* WSe2, ultrathin sheet: PBE0@PBE calculated bandgap 2.8 eV
* monoclinic TiNbNO3 in P21: HSE06 calculated bandgap 3.4 eV
* Sc2LuAlO6 in P-6m2: PBE calculated bandgap 3.6 eV
* CsCdF2I in Pmmm, +1% biaxial strain in the (001) plane, other dimensions held: PBE0@PBE calculated bandgap 3.9 eV